* rock-salt MgO, As interstitial: HSE06 (remark: the guest may have taken a host atom's site; this charge state isn't settled) distance from the As atom to its nearest neighbour, Mg (charge -3) 2.30 Å